HSE06 on r²SCAN+rVV10 geometries predicts that Nb/N co-substituted polar orthorhombic ZrO2, Nb at 3.12% of the cation sublattice and N at 1.56% of the anion sublattice (stress-free, one quasi-random Zr31NbO63N cell, uniform polarization reversal with the polar and spacer layers swapping roles) (remark: not checked against measurements; the band's highest image may be no saddle; may be too low, as this method's own top may lie elsewhere; another path to the same state is lower) has a ferroelectric switching barrier of 39.3 meV per formula unit.
LDA gives polar orthorhombic (Pca21) ZrO2 with In on 3.12% of the cation sites and Ta on 3.12% of the cation sites (stress-free, one quasi-random Zr30InTaO64 cell, lowest unconstrained path found for polarization reversal in 32 formula units) (remark: not checked against measurements) a ferroelectric switching barrier of 32.9 meV per formula unit.
LDA gives Hf0.5Zr0.5O2 (Pca2₁) doped with Te at 3.12% of the cation sublattice (stress-free, one quasi-random Zr16Hf15TeO64 cell, uniform polarization reversal with oxygen crossing the cation planes, through Pbcm) (remark: not checked against measurements) a ferroelectric switching barrier of 153.4 meV per formula unit, a relative energy of the reversed state (initial state = 0, dopants not redistributed) of 0.3 meV per formula unit and a c-axis spontaneous polarization, half the polarization change on switching of 68.3 μC cm⁻².
LDA predicts that Ga-doped wurtzite Al0.67Sc0.33N with Ga on 8.33% of cation sites (stress-free, one quasi-random Al28Sc16Ga4N48 cell, lowest unconstrained path found for polarization reversal in 48 formula units) (remark: not checked against measurements) has a ferroelectric switching barrier of 62.5 meV per formula unit.
r²SCAN+rVV10 predicts that the polar Pca2₁ phase of HfO2 with 12.5 cat.% Yb and compensating vacancies on 3.12% of O sites (stress-free, one quasi-random Hf28Yb4O62 cell, uniform polarization reversal with the polar and spacer layers swapping roles) (remark: not checked against measurements) has a ferroelectric switching barrier of 50.3 meV per formula unit, a relative energy of the reversed state (initial state = 0, dopants not redistributed) of 37.6 meV per formula unit and a c-axis spontaneous polarization, half the polarization change on switching of 44.4 μC cm⁻².
PBEsol gives polar orthorhombic (Pca21) HfO2 ((101) film at -1% biaxial strain, lowest unconstrained path found for polarization reversal in 32 formula units) (remark: not checked against measurements) a ferroelectric switching barrier of 56.0 meV per formula unit.
r2SCAN gives Sc-doped wurtzite GaN with Sc on 25% of cation sites (stress-free, one quasi-random Ga36Sc12N48 cell, uniform polarization reversal through the layered hexagonal structure) (remark: not checked against measurements) a ferroelectric switching barrier of 278.8 meV per formula unit and a relative energy of the reversed state (initial state = 0, dopants not redistributed) of 2.1 meV per formula unit.
r2SCAN predicts that the polar Pca2₁ phase of ZrO2 doped with N on 3.12% of anion sites and compensated by vacancies on 1.56% of O sites (stress-free, Zr32O61N2 cell, uniform polarization reversal through the tetragonal structure) (remark: not checked against measurements) has a ferroelectric switching barrier of 32.3 meV per formula unit, a relative energy of the reversed state (initial state = 0, dopants not redistributed) of 11.4 meV per formula unit and a c-axis spontaneous polarization, half the polarization change on switching of 47.3 μC cm⁻².
LDA gives polar orthorhombic (Pca21) ZrO2 with Si on 3.12% of the cation sites and uncompensated vacancies on 3.12% of the O sites (stress-free, one quasi-random Zr31SiO62 cell, uniform polarization reversal with the polar and spacer layers swapping roles) (remark: not checked against measurements) a ferroelectric switching barrier of 46.5 meV per formula unit, a relative energy of the reversed state (initial state = 0, dopants not redistributed) of 38.1 meV per formula unit and a c-axis spontaneous polarization, half the polarization change on switching of 52.4 μC cm⁻².
PBEsol predicts that Hf0.5Zr0.5O2 in the polar orthorhombic Pca2_1 structure with Ga replacing 6.25% and Sc replacing 6.25% of the cations, charge-balanced by vacancies on 3.12% of the O sites (stress-free, one quasi-random Hf14Zr14Ga2Sc2O62 cell, uniform polarization reversal through the tetragonal structure) (remark: not checked against measurements; a more distorted form of the stress-free polar phase is lower; includes an atom's hop to another site) has a ferroelectric switching barrier of 39.0 meV per formula unit, a relative energy of the reversed state (initial state = 0, dopants not redistributed) of 28.2 meV per formula unit and a c-axis spontaneous polarization, half the polarization change on switching of 44.9 μC cm⁻².
r2SCAN gives La-doped wurtzite Al0.75Sc0.25N with La on 16.7% of cation sites ((0001) film at +1% biaxial strain, one quasi-random Al28Sc12La8N48 cell, lowest unconstrained path found for polarization reversal in 48 formula units) (remark: not checked against measurements) a ferroelectric switching barrier of 23.0 meV per formula unit.
r²SCAN+rVV10 gives Hf0.5Zr0.5O2 in the polar orthorhombic Pca2_1 structure with Al replacing 3.12% and Y replacing 3.12% of the cations, charge-balanced by vacancies on 1.56% of the O sites (stress-free, one quasi-random Hf15Zr15AlYO63 cell, uniform polarization reversal with the polar and spacer layers swapping roles) (remark: not checked against measurements; another path to the same state is lower) a ferroelectric switching barrier of 89.8 meV per formula unit.
HSE06 on r²SCAN+rVV10 geometries gives wurtzite AlN with Gd on 16.7% of the cation sites ((0001) film at +1% biaxial strain, one quasi-random Al40Gd8N48 cell, uniform polarization reversal through the layered hexagonal structure) (remark: not checked against measurements) a ferroelectric switching barrier of 365.3 meV per formula unit.
HSE06 on r²SCAN+rVV10 geometries gives Ga/Nb co-substituted Pca2₁ ZrO2 (Ga on 3.12% of cation sites, Nb on 3.12% of cation sites) (stress-free, one quasi-random Zr30GaNbO64 cell, uniform polarization reversal with oxygen crossing the cation planes, through Pbcm) (remark: not checked against measurements) a ferroelectric switching barrier of 159.8 meV per formula unit.
HSE06 on r²SCAN+rVV10 geometries predicts that Hf0.5Zr0.5O2 (Pca2₁) doped with Si at 6.25% of the cation sublattice (stress-free, one quasi-random Hf15Zr15Si2O64 cell, uniform polarization reversal with oxygen crossing the cation planes, through Pbcm) (remark: not checked against measurements) has a ferroelectric switching barrier of 210.9 meV per formula unit.
HSE06 on r²SCAN+rVV10 geometries gives Y-doped polar orthorhombic (Pca2_1) Hf0.5Zr0.5O2 with Y on 6.25% of cation sites, compensating vacancies on 1.56% and uncompensated vacancies on 3.12% of the O sites (stress-free, one quasi-random Hf15Zr15Y2O61 cell, uniform polarization reversal with the polar and spacer layers swapping roles) (remark: not checked against measurements; the saddle didn't fully converge; an electronic state is unsure) a ferroelectric switching barrier of 38.5 meV per formula unit.